Calculated properties

| crystal | symmetry | system | functional | remark | result |
|---|---|---|---|---|---|
| Yb$_2$LuTaO$_6$ | P2$_1$/c | - | r²SCAN | - | volume 12.8 Å³/atom |
| InAl2N3 | Cc | O on N's site | a hydrogen-like model (on r²SCAN's band mass) | a hydrogen-like estimate | defect's deepest level by HSE06, from the nearer band edge 0.04 eV; O's donor level below the conduction-band bottom, by HSE06 0.04 eV |
| La$_2$C | R$\bar{3}$m | - | r²SCAN+rVV10 | - | net magnetic moment 0.00 μB/atom |
| Sn$_2$Ge$_7$Si$_2$ | P4$_2$/ncm | - | HSEsol | - | net magnetic moment 0.00 μB/atom |